DFT results

wurtzite gallium(III) nitride [P63mc], lithium-lithium pair (Li_i–Li_Ga), charge +1, spin 1, about Cs symmetry, nucleus: Ga with 4 N at 1.91 to 1.98 Å and 1 Li at 2.63 Å, 1.98 Å from the atom with the most spin, mean of 2 alike by HSE (remark: the isotropic part lacks core polarization) => isotropic ⁶⁹Ga hyperfine coupling a -47.6 MHz, axial ⁶⁹Ga hyperfine coupling b (A∥ = a + 2b) 0.94 MHz
zinc-blende gallium(III) arsenide [F-43m], hafnium-on-gallium substitution, charge 0, spin 1/2, about D2 symmetry, nucleus: Ga with 4 As at 2.44 to 2.46 Å, 4.07 Å from the atom with the most spin, mean of 4 alike by HSE (remark: the isotropic part lacks core polarization) => isotropic ⁶⁹Ga hyperfine coupling a 203 MHz, axial ⁶⁹Ga hyperfine coupling b (A∥ = a + 2b) 3.89 MHz